First-principles data

At the ωB97M-V//r2SCAN+rVV10 level, AlMe2Cl adsorbed on α-cristobalite SiO2(101) with 4.9 NH2 per nm² (adsorbed without dissociation, 0.61/nm²) (remark: not checked against measurements; counts from the monomer, though the vapour can be largely dimers; the surface is metastable, as it has a lower form) shows an adsorption energy E$_{ads}$ (negative = exothermic) of -1.76 eV.
According to r2SCAN+rVV10, SF$_{6}$ on Si(100)-(2×1) where every dimer carries one NH$_{2}$ on one atom and one H on the other, the NH$_{2}$ always on the same side of the row (adsorbed without dissociation, 0.85/nm²) (remark: not checked against measurements; at best metastable, as a reacted form is lower in r2SCAN+rVV10) has an adsorption energy E$_{ads}$ (negative = exothermic) of -0.23 eV.
According to RPBE-D3//r2SCAN+rVV10, EtNH2 adsorbed on amorphous HfO2 with 6.7 OH per nm² (adsorbed without dissociation, 0.84/nm²) (remark: not checked against measurements; one small patch, and a learned potential made the glass) has an adsorption energy E$_{ads}$ (negative = exothermic) of -1.22 eV.